1. MgAlCrS4 in Imma: r2SCAN meta-GGA √⟨u²⟩ per Cartesian component for Mg at 298 K 0.091 Å, √⟨u²⟩ per Cartesian component for Al at 298 K 0.087 Å, √⟨u²⟩ per Cartesian component for Cr at 298 K 0.076 Å, √⟨u²⟩ per Cartesian component for S at 298 K 0.082 Å
2. BaSnV2O8 (barium tin vanadium oxide) in P-3, #147: r2SCAN meta-GGA √⟨u²⟩ per Cartesian component for Ba at 298 K 0.145 Å, √⟨u²⟩ per Cartesian component for Sn at 298 K 0.088 Å, √⟨u²⟩ per Cartesian component for V at 298 K 0.091 Å, √⟨u²⟩ per Cartesian component for O at 298 K 0.130 Å
3. fibrous red phosphorus in P-1, #2: r2SCAN+rVV10 √⟨u²⟩ per Cartesian component for P at 298 K 0.129 Å
4. LuVO3 perovskite: r2SCAN+U √⟨u²⟩ per Cartesian component for Lu at 298 K 0.065 Å, √⟨u²⟩ per Cartesian component for V at 298 K 0.056 Å, √⟨u²⟩ per Cartesian component for O at 298 K 0.073 Å
5. Ti3B2 (titanium boride) in P4/mbm, #127: r2SCAN meta-GGA √⟨u²⟩ per Cartesian component for Ti at 298 K 0.060 Å, √⟨u²⟩ per Cartesian component for B at 298 K 0.069 Å
6. γ-InSe in R3m: r2SCAN+rVV10 √⟨u²⟩ per Cartesian component for In at 298 K 0.134 Å, √⟨u²⟩ per Cartesian component for Se at 298 K 0.130 Å
7. RuIr3O8 (ruthenium iridium oxide) in Immm, #71: r2SCAN meta-GGA √⟨u²⟩ per Cartesian component for Ru at 298 K 0.045 Å, √⟨u²⟩ per Cartesian component for Ir at 298 K 0.043 Å, √⟨u²⟩ per Cartesian component for O at 298 K 0.062 Å
8. Y2Zr2N3 (yttrium zirconium nitride) in C2/m, #12: r2SCAN meta-GGA √⟨u²⟩ per Cartesian component for Y at 298 K 0.058 Å, √⟨u²⟩ per Cartesian component for Zr at 298 K 0.057 Å, √⟨u²⟩ per Cartesian component for N at 298 K 0.068 Å